Ti$_{5}$C$_{4}$N (#71) | DFT-r2SCAN | imaginary part of the interband dielectric function at 3 eV: 17 | imaginary part of the interband dielectric function at 5 eV: 11
La4Pt3Sn (Pmm2) | DFT-r2SCAN | imaginary part of the interband dielectric function at 0.5 eV: 42 | imaginary part of the interband dielectric function at 0.75 eV: 31 | imaginary part of the interband dielectric function at 1 eV: 28 | imaginary part of the interband dielectric function at 1.25 eV: 26 | imaginary part of the interband dielectric function at 1.5 eV: 22 | imaginary part of the interband dielectric function at 2 eV: 14
Sr$_{3}$Mg$_{2}$Au$_{4}$Ga$_{2}$ (#164) | DFT-r2SCAN | imaginary part of the interband dielectric function at 0.5 eV: 47 | imaginary part of the interband dielectric function at 0.75 eV: 32 | imaginary part of the interband dielectric function at 1 eV: 26 | imaginary part of the interband dielectric function at 1.25 eV: 22 | imaginary part of the interband dielectric function at 1.5 eV: 21 | imaginary part of the interband dielectric function at 2 eV: 15
La$_{3}$HfPd$_{12}$ (#123) | DFT-r2SCAN | imaginary part of the interband dielectric function at 3 eV: 20 | imaginary part of the interband dielectric function at 5 eV: 12